Simulation summary

bare ruthenium(0001), reaction HfCp2Cl2 → C10H9Cl2Hf* + H* (by C-H scission; HfCp2Cl2 = dichlorobis(cyclopentadienyl)hafnium) at a full inhibitor layer of acetylacetone (enol) (bound by Hacac → C5H7O2* + ½ H2; 2.5 per nm²), surface cell area 1.57 nm²
functional: r2SCAN+rVV10
remark: an unconfirmed saddle; the inhibitors move aside, over an unknown barrier
Bader charge of the reacting Ru atom at the transition state: 0.12 e
Bader charge of the reacting C atom at the transition state: -0.25 e
Bader charge of the reacting H atom at the transition state: -0.03 e